DFT results

Ti4MnBi2 (I4/mcm) by r²SCAN+rVV10 -> K0 86 GPa
rhombohedral Hf₂ZnAl₃ (R-3m, No. 166) by r²SCAN -> magnetization M 0.00 μB/atom
monoclinic Ga₂Te₃ (gallium(III) telluride) (Cc, No. 9) by Boltzmann equation in r²SCAN+rVV10 -> coherence fraction κC/(κP + κC) at 300 K in vdW-corrected r2SCAN 1.86 %, κL anisotropy (max/min) at 300 K from the r²SCAN phonon BTE 1.44, lattice contribution to the thermal conductivity along the least conducting axis at 300 K, calculated by solving the BTE with the r²SCAN functional 2.60 W/m·K, mean relative phonon linewidth at 300 K (dispersion-corrected r2SCAN) 1.1 %, average κL at 300 K (BTE, r2SCAN) 3.24 W/m·K; vs experiment: Ga2Te3 (F-43m): thermal conductivity = 0.013 W/(cm K)
CdIn2GeAs4 (I-42m) by r²SCAN+rVV10 -> highest principal lattice thermal conductivity (LTC) at 300 K from an r2SCAN phonon BTE calculation 10.00 W/m·K
Ga7AlP8 (F-43m) by r²SCAN -> electronic contribution to the dielectric constant from r2SCAN 9.11
monoclinic Cu₂Ga₂TeSe₃ (C2, No. 5) by r²SCAN -> BTE-calculated LTC along the a axis at 300 K using r2SCAN 7.51 W/m·K, r2SCAN lattice thermal conductivity κL in the b direction at 300 K from the phonon Boltzmann equation 6.44 W/m·K, lattice thermal conductivity along the c axis at 300 K (BTE, r2SCAN) 6.99 W/m·K, phonon MFP at 50% of cumulative κL at 300 K from the Boltzmann transport equation with r2SCAN 174.2 nm, isotopically pure average lattice thermal conductivity at 300 K (r2SCAN, BTE) 7.08 W/m·K, four-phonon scattering fraction for heat-carrying modes at 300 K from the Boltzmann transport equation with r2SCAN 12.4 %
cubic Mg₆FeO₈ (Fm-3m, No. 225) by r²SCAN+U -> elastic shear modulus 112 GPa, Young's modulus (Y) 270 GPa
tetragonal CaScBi (P4/nmm, No. 129) by r²SCAN -> enthalpy of formation -0.79 eV per atom
tetragonal ZnGeN₂ (zinc germanium nitride) (I-42d, No. 122), temperature: 300 by Boltzmann equation in PET-MAD, on a structure that the potential relaxed and DFT didn't -> mean LTC at 300 K (phonon Boltzmann equation, machine-learned force field) 64.36 W/m·K, maximum directional lattice thermal conductivity κ_lat at T = 300 K (BTE with MLIP force constants) 67.41 W/m·K, lattice contribution to the thermal conductivity at 300 K, minimized over direction (Boltzmann equation, ML interatomic potential) 62.84 W/m·K, ratio of largest to smallest principal lattice thermal conductivity at 300 K from the phonon Boltzmann equation with a machine-learnt potential 1.07, orientation-averaged phonon thermal conductivity at 300 K excluding phonon-isotope scattering (BTE with MLIP force constants) 70.99 W/m·K, mean relative phonon linewidth at 300 K (BTE, machine-learning potential) 0.62 %
Zn2Ni3O8 (C2/m), (100) surface, no spin by r²SCAN+U -> surface formation energy 0.65 J/m2
cubic DyGa₃ (Pm-3m, No. 221), (210) slab by r²SCAN -> surface formation energy 0.93 J/m2
Cu5Zn2Ge (Pm) by r²SCAN -> mass density 8.70 g/cm³, energy relative to competing phases 41 meV per atom, E_coh per atom 3.32 eV per atom, electronic density of states at the Fermi level N(EF) 0.27 per eV per atom